r2SCAN gives B_{i} in baddeleyite-type HfO2 (N↑ − N↓ equivalent to 1 μB at q = -2 and 0 μB at q = -3, higher-lying local minimum at q = -2) (remark: one charge is never the lowest (negative U); such values missed their lab check) a Franck–Condon relaxation energy in charge state -2 after a vertical transition from charge state -3 of 0.87 eV, a Huang-Rhys parameter for charge state -2, from the relaxed geometry of charge state -3 of 26, an effective vibrational energy ħΩ of the charge -2 state along the -2/-3 configuration coordinate of 26 meV, a Franck–Condon relaxation energy in charge state -3 after a vertical transition from charge state -2 of 0.85 eV, a Huang-Rhys parameter for charge state -3, from the relaxed geometry of charge state -2 of 24 and an effective vibrational energy ħΩ of the charge -3 state along the -2/-3 configuration coordinate of 27 meV.

r2SCAN predicts that interstitial Co in α-Al2O3 (R-3c) (net spin 0 μB at charge -1 and 1 μB at charge -2) (remark: a lower electronic state was found; one charge would lose its carrier to a band; from an extrapolated curve; such values missed their lab check) has a Franck–Condon relaxation energy in charge state -2 after a vertical transition from charge state -1 of 2.25 eV.

r2SCAN predicts that the Cu_{i}–C_{Si} pair in diamond cubic Si (net magnetization 0 μB (q = +1), 1 μB (q = 0)) (remark: one charge is never the lowest (negative U); the pair isn't bound at some charges; such values missed their lab check) has a Franck–Condon relaxation energy in charge state +1 after a vertical transition from charge state 0 of 0.03 eV, a Huang-Rhys parameter for charge state +1, from the relaxed geometry of charge state 0 of 0.79, an effective vibrational energy ħΩ of the charge +1 state along the +1/0 configuration coordinate of 34 meV, a Franck–Condon relaxation energy in charge state 0 after a vertical transition from charge state +1 of 0.02 eV, a Huang-Rhys parameter for charge state 0, from the relaxed geometry of charge state +1 of 0.73 and an effective vibrational energy ħΩ of the charge 0 state along the +1/0 configuration coordinate of 31 meV.

HISS predicts that Rh_{Si} in 4H-SiC (P6_3mc, No. 186) (h configuration on the Si sublattice, M(q = +1) = 0 μ_B, M(q = 0) = 1 μ_B) (remark: such values missed their lab check) has a Franck–Condon relaxation energy in charge state +1 after a vertical transition from charge state 0 of 0.36 eV, a Huang-Rhys parameter for charge state +1, from the relaxed geometry of charge state 0 of 5.0, an effective vibrational energy ħΩ of the charge +1 state along the +1/0 configuration coordinate of 62 meV, a Franck–Condon relaxation energy in charge state 0 after a vertical transition from charge state +1 of 0.37 eV, a Huang-Rhys parameter for charge state 0, from the relaxed geometry of charge state +1 of 5.1 and an effective vibrational energy ħΩ of the charge 0 state along the +1/0 configuration coordinate of 64 meV.

DD-r²SCAN gives S on O's site in InGaZnO4 (P2/m) (with its cations ordered, on the O site with 2 Ga + 2 Zn neighbours at a mean 2.03 Å, net spin 1 μB at charge +1 and 0 μB at charge 0, in a metastable form at charge 0) (remark: one charge is never the lowest (negative U); such values missed their lab check) a Franck–Condon relaxation energy in charge state +1 after a vertical transition from charge state 0 of 0.72 eV, a Huang-Rhys parameter for charge state +1, from the relaxed geometry of charge state 0 of 22, an effective vibrational energy ħΩ of the charge +1 state along the +1/0 configuration coordinate of 25 meV, a Franck–Condon relaxation energy in charge state 0 after a vertical transition from charge state +1 of 0.85 eV, a Huang-Rhys parameter for charge state 0, from the relaxed geometry of charge state +1 of 26 and an effective vibrational energy ħΩ of the charge 0 state along the +1/0 configuration coordinate of 27 meV.

r2SCAN predicts that C_{i} in quartz (SiO2) (P3_221, No. 154) (net magnetization 0 μB (q = +2), 1 μB (q = +1)) (remark: the same atoms are lower as another defect; a lower electronic state was found; one charge is never the lowest (negative U); such values missed their lab check) has a Franck–Condon relaxation energy in charge state +2 after a vertical transition from charge state +1 of 3.27 eV and a Franck–Condon relaxation energy in charge state +1 after a vertical transition from charge state +2 of 2.38 eV.

DD-r²SCAN predicts that P on N's site in beta-Si3N4 (P63/m) (on the N site with 3 Si neighbours at a mean 1.73 Å, net spin 0 μB at charge +2 and 1 μB at charge +1) (remark: one charge is never the lowest (negative U); such values missed their lab check) has a Franck–Condon relaxation energy in charge state +2 after a vertical transition from charge state +1 of 1.75 eV, a Huang-Rhys parameter for charge state +2, from the relaxed geometry of charge state +1 of 26, an effective vibrational energy ħΩ of the charge +2 state along the +2/+1 configuration coordinate of 63 meV, a Franck–Condon relaxation energy in charge state +1 after a vertical transition from charge state +2 of 2.18 eV, a Huang-Rhys parameter for charge state +1, from the relaxed geometry of charge state +2 of 68 and an effective vibrational energy ħΩ of the charge +1 state along the +2/+1 configuration coordinate of 30 meV.

DD-r²SCAN predicts that Pd_{Zn} in wurtzite ZnO (net magnetization 2 μB (q = +2), 3 μB (q = +1)) (remark: a lower electronic state was found; such values missed their lab check) has a Franck–Condon relaxation energy in charge state +1 after a vertical transition from charge state +2 of 1.66 eV.

HISS predicts that v_{As} in zinc-blende GaAs (net magnetization 0 μB (q = +3), 1 μB (q = +2)) (remark: one charge is never the lowest (negative U); such values missed their lab check) has a Franck–Condon relaxation energy in charge state +3 after a vertical transition from charge state +2 of 0.42 eV, a Huang-Rhys parameter for charge state +3, from the relaxed geometry of charge state +2 of 31, an effective vibrational energy ħΩ of the charge +3 state along the +3/+2 configuration coordinate of 13 meV, a Franck–Condon relaxation energy in charge state +2 after a vertical transition from charge state +3 of 0.31 eV, a Huang-Rhys parameter for charge state +2, from the relaxed geometry of charge state +3 of 25 and an effective vibrational energy ħΩ of the charge +2 state along the +3/+2 configuration coordinate of 12 meV.

HISS predicts that Rh_{Si} in zinc-blende Si0.5Ge0.5 (ordered alloy, total magnetic moment 1 μB for q = 0 and 0 μB for q = -1) (remark: the same atoms are lower as another defect; such values missed their lab check) has a Franck–Condon relaxation energy in charge state 0 after a vertical transition from charge state -1 of 0.21 eV, a Huang-Rhys parameter for charge state 0, from the relaxed geometry of charge state -1 of 16, an effective vibrational energy ħΩ of the charge 0 state along the 0/-1 configuration coordinate of 13 meV, a Franck–Condon relaxation energy in charge state -1 after a vertical transition from charge state 0 of 0.20 eV, a Huang-Rhys parameter for charge state -1, from the relaxed geometry of charge state 0 of 15 and an effective vibrational energy ħΩ of the charge -1 state along the 0/-1 configuration coordinate of 14 meV.

DD-r²SCAN predicts that K_{Ga} in hexagonal GaN (net magnetization 1 μB (q = -1), 0 μB (q = -2)) (remark: such values missed their lab check) has a Franck–Condon relaxation energy in charge state -1 after a vertical transition from charge state -2 of 0.67 eV, a Huang-Rhys parameter for charge state -1, from the relaxed geometry of charge state -2 of 19, an effective vibrational energy ħΩ of the charge -1 state along the -1/-2 configuration coordinate of 30 meV, a Franck–Condon relaxation energy in charge state -2 after a vertical transition from charge state -1 of 0.74 eV, a Huang-Rhys parameter for charge state -2, from the relaxed geometry of charge state -1 of 20 and an effective vibrational energy ħΩ of the charge -2 state along the -1/-2 configuration coordinate of 33 meV.

HISS predicts that F_{C} in diamond (C) (net magnetization 1 μB (q = 0), 2 μB (q = -1)) (remark: may be a broken-symmetry spin state; such values missed their lab check) has a Franck–Condon relaxation energy in charge state 0 after a vertical transition from charge state -1 of 0.10 eV, a Huang-Rhys parameter for charge state 0, from the relaxed geometry of charge state -1 of 1.6, an effective vibrational energy ħΩ of the charge 0 state along the 0/-1 configuration coordinate of 63 meV, a Franck–Condon relaxation energy in charge state -1 after a vertical transition from charge state 0 of 0.09 eV, a Huang-Rhys parameter for charge state -1, from the relaxed geometry of charge state 0 of 1.5 and an effective vibrational energy ħΩ of the charge -1 state along the 0/-1 configuration coordinate of 61 meV.